Calculated properties

Within optB88-vdW//rev-vdW-DF2, CHCCHCHC adsorbed on Al-terminated θ-CuAl2(001) (remark: the same calculation in rev-vdW-DF2 missed its lab check) is found to have an E_f (vs. CH4(g), H2(g)) of 5.48 eV.
The reaction N-H* + MoO2Cl2 → N-MoO2Cl* + HCl at a full inhibitor layer of 1,2,4-triazole (bound by triazole + NH2* → C2H2N3* + NH3; 3.4 per nm²) on non-crystalline Si3N4 with 4.3 surface NH2 and 4.3 surface NH per square nanometer (1.16 nm² periodic slab, gas held at 10 Pa) was studied in transition-state theory on ωB97M-V//r2SCAN+rVV10 (remark: not checked against measurements; its edge-sharing tetrahedra may be unusually reactive; one patch of a glass that a learned potential made; the slab has a lower form; with estimated vibrations), where its Arrhenius parameter E_a for the rate constant from the adsorbed state at 400 °C equals 1.81 eV, its decadic logarithm of the rate coefficient in s⁻¹ for reaction out of the adsorbed state at 400 °C equals -0.4 and its log10 of the reaction probability at 400 °C equals -8.4.